Simulation summary

r2SCAN+SOC gives Zr₂Hf in P6/mmm, no. 191 a density of states within about 0.2 eV of the Fermi energy of 0.708 states/eV per atom and an avg. Fermi velocity vF of 3.634 10⁵ m/s. LDA gives CuRhTe₄ in P2/m, no. 10 (at 8 GPa) a density of states within about 0.2 eV of the Fermi energy of 0.450 states/eV per atom. HSE06 predicts that V₂HfO in Cmmm, no. 65 (remark: doubtful: it relaxed to a cell whose proportions differ from the given one's by over 8%) has a density of states within about 0.2 eV of the Fermi energy of 0.391 states/eV per atom, a spin polarization near the Fermi level of 10.02 % and a maximum spin magnetic moment on a single atom of 0.581 μ_B. TM predicts that RuZnAs in P6̄2m, no. 189 has a density of states within about 0.2 eV of the Fermi energy of 0.395 states/eV per atom. HISS gives PbNd₃N in Pm3̄m, no. 221 (remark: doubtful: the cells may be in different spin or electronic states, so their differences needn't come from the stated change) a density of states within about 0.2 eV of the Fermi energy of 2.264 states/eV per atom, a spin polarization near the Fermi level of 97.98 % and a maximum spin magnetic moment on a single atom of 3.513 μ_B. WC gives Ti4Si3Pt in Cmmm a density of states within about 0.2 eV of the Fermi energy of 0.660 states/eV per atom. r2SCAN predicts that Ge₂Pb₇C in R3m, no. 160 has a density of states within about 0.2 eV of the Fermi energy of 0.244 states/eV per atom. PBEsol predicts that WPdCu in Cmcm has a density of states within about 0.2 eV of the Fermi energy of 0.622 states/eV per atom, an arithmetic mean of the Voigt and Reuss shear moduli of 79.36 GPa, a Young's modulus E in the Hill approximation of 214.7 GPa, a VRH Poisson's ratio of 0.353, a longitudinal sound velocity vl (polycrystalline) of 4.949 km/s and an isotropic aggregate VS of 2.360 km/s. AM05 predicts that NbZrPb₂O₆ in R3m, no. 160 has a density of states within about 0.2 eV of the Fermi energy of 0.390 states/eV per atom. r2SCAN gives Ti₄GeC₂S in P6̄m2, no. 187 a density of states within about 0.2 eV of the Fermi energy of 0.392 states/eV per atom. vdW-DF2 predicts that WSi₂C₃ in Imm2, no. 44 has a density of states within about 0.2 eV of the Fermi energy of 0.487 states/eV per atom. optB86b-vdW gives Hf4Nb4ZnIn in Cmmm a density of states within about 0.2 eV of the Fermi energy of 0.970 states/eV per atom. r2SCAN+SOC predicts that AlCuIr₂ in P4mm, no. 99 has a density of states within about 0.2 eV of the Fermi energy of 0.699 states/eV per atom and an avg. Fermi velocity vF of 3.483 10⁵ m/s. r2SCAN predicts that Cu₂InSb in Pmmm, no. 47 has a density of states within about 0.2 eV of the Fermi energy of 0.362 states/eV per atom and an avg. Fermi velocity vF of 10.76 10⁵ m/s. LDA (VWN) predicts that TaNb3Se2 in P4mm (+1.5% biaxial strain in the (001) plane) has a density of states within about 0.2 eV of the Fermi energy of 0.592 states/eV per atom. revTPSS gives SnRuZr in P6̄2m, no. 189 a density of states within about 0.2 eV of the Fermi energy of 0.585 states/eV per atom.